{"compound": "KYAg10", "space_group": "P6/mmm", "system": "uniaxial [1-100] strain of +0.8%", "method": "GGA-PBEsol", "⟨ε_⊥⟩ [%]": -0.265}
{"compound": "CdZnS2", "space_group": "P3m1", "system": "+0.75% uniaxial strain along [1-100]", "method": "GGA-PBE", "⟨ε_⊥⟩ [%]": -0.233}
{"compound": "In2PAs", "space_group": "P3m1", "system": "-1% uniaxial strain along [0001]", "method": "GGA-PBEsol", "⟨ε_⊥⟩ [%]": 0.230}
{"compound": "BiFeO2S", "space_group": "P4mm", "system": "uniaxial [110] strain of +4.5%", "method": "GGA-PBE", "⟨ε_⊥⟩ [%]": -1.051}
{"compound": "ZrNbCN", "space_group": "R3m", "system": "uniaxial [11-20] strain of +1%", "method": "GGA-PBEsol", "⟨ε_⊥⟩ [%]": -0.256}
{"compound": "Hf2Ti2C3N", "space_group": "R-3m", "system": "uniaxial [0001] strain of -1.5%", "method": "GGA-PBE", "⟨ε_⊥⟩ [%]": 0.302}
{"compound": "YGe2SbTe5", "space_group": "P3m1", "system": "uniaxial [0001] strain of +2.4%", "method": "rev-vdW-DF2", "⟨ε_⊥⟩ [%]": -0.565}
{"compound": "SnCSi6", "space_group": "P-42m", "system": "uniaxial [001] strain of +1.5%", "method": "GGA-PBE", "⟨ε_⊥⟩ [%]": -0.411}
{"compound": "Sn3N4", "space_group": "P31c", "system": "uniaxial [1-100] strain of +1.2%", "method": "GGA-PBEsol", "⟨ε_⊥⟩ [%]": -0.395}
{"compound": "Fe2Co3Pt3", "space_group": "P-4m2", "system": "uniaxial [001] strain of -1.2%", "method": "GGA-PBE", "⟨ε_⊥⟩ [%]": 0.455}
{"compound": "Li3Cu3PAs", "space_group": "P3m1", "system": "uniaxial [1-100] strain of +2%", "method": "GGA-PBEsol", "⟨ε_⊥⟩ [%]": -0.653}
{"compound": "Ti2GaAl", "space_group": "P4/mmm", "system": "+3% uniaxial strain along [110]", "method": "GGA-PBE", "⟨ε_⊥⟩ [%]": -0.869}
{"compound": "HfPt2Se6", "space_group": "P-3m1", "system": "+1% uniaxial strain along [1-100]", "method": "PBE+D3(BJ)", "⟨ε_⊥⟩ [%]": -0.305}
{"compound": "Al4P3As", "space_group": "R3m", "system": "uniaxial [1-100] strain of -2%", "method": "GGA-PBE", "⟨ε_⊥⟩ [%]": 0.508}
{"compound": "Sr2HfNbO6", "space_group": "P4/mmm", "system": "+1.5% uniaxial strain along [001]", "method": "GGA-PBE", "⟨ε_⊥⟩ [%]": -0.285}
{"compound": "rutile-type IrO2", "system": "uniaxial [110] strain of -1%", "method": "r²SCAN", "⟨ε_⊥⟩ [%]": 0.170}
{"compound": "MnSnNP", "space_group": "P3m1", "system": "uniaxial [1-100] strain of +0.5%", "method": "GGA-PBEsol", "⟨ε_⊥⟩ [%]": -0.121}
{"compound": "K2MoCl3Br3", "space_group": "R3m", "system": "uniaxial [0001] strain of -1.5%", "method": "GGA-PBE", "⟨ε_⊥⟩ [%]": 0.439}
{"compound": "In3GaSb4", "space_group": "R3m", "system": "uniaxial [0001] strain of +2.25%", "method": "GGA-PBE", "⟨ε_⊥⟩ [%]": -0.478}
{"compound": "MgZnO2", "space_group": "P4mm", "system": "uniaxial [001] strain of -0.75%", "method": "GGA-PBEsol", "⟨ε_⊥⟩ [%]": 0.238}
{"compound": "CaMg2Sb2", "space_group": "P-3m1", "system": "-1% uniaxial strain along [11-20]", "method": "GGA-PBE", "⟨ε_⊥⟩ [%]": 0.261}
{"compound": "ScCu2InO4", "space_group": "P-3m1", "system": "uniaxial [1-100] strain of +1%", "method": "GGA-PBE", "⟨ε_⊥⟩ [%]": -0.235}
{"compound": "alpha-Si3N4", "space_group": "P31c", "system": "-1% uniaxial strain along [11-20]", "method": "GGA-PBEsol", "⟨ε_⊥⟩ [%]": 0.258}
{"compound": "CrFePd6", "space_group": "I4mm", "system": "+0.75% uniaxial strain along [110]", "method": "DFT-LDA", "remark": "doubtful: the cells may be in different spin or electronic states, so their differences needn't come from the stated change", "⟨ε_⊥⟩ [%]": 0.472}
{"compound": "Sr2Y2CP2", "space_group": "P-6m2", "system": "uniaxial [1-100] strain of +3%", "method": "GGA-PBEsol", "⟨ε_⊥⟩ [%]": -1.063}
{"compound": "VTiCN", "space_group": "R3m", "system": "+2.4% uniaxial strain along [0001]", "method": "r²SCAN", "⟨ε_⊥⟩ [%]": -0.480}
{"compound": "ScAlN2", "space_group": "P3m1", "system": "-2.4% uniaxial strain along [11-20]", "method": "GGA-PBEsol", "⟨ε_⊥⟩ [%]": 0.883}
{"compound": "InGa4As5", "space_group": "R3m", "system": "-0.8% uniaxial strain along [1-100]", "method": "GGA-PBE", "⟨ε_⊥⟩ [%]": 0.189}
{"compound": "Ti4MoN5", "space_group": "R-3m", "system": "+1.5% uniaxial strain along [0001]", "method": "GGA-PBEsol", "⟨ε_⊥⟩ [%]": -0.449}
{"compound": "BaMn2Sb2", "space_group": "I4/mmm", "system": "uniaxial [110] strain of +1.2%", "method": "GGA-PBEsol", "remark": "not the ground state", "⟨ε_⊥⟩ [%]": -0.449}
{"compound": "InGaNAs", "space_group": "P3m1", "system": "+2.4% uniaxial strain along [1-100]", "method": "GGA-PBEsol", "⟨ε_⊥⟩ [%]": -0.733}
{"compound": "Fe2SeTe", "space_group": "P-6m2", "system": "uniaxial [1-100] strain of -3%", "method": "GGA-PBEsol", "⟨ε_⊥⟩ [%]": 0.881}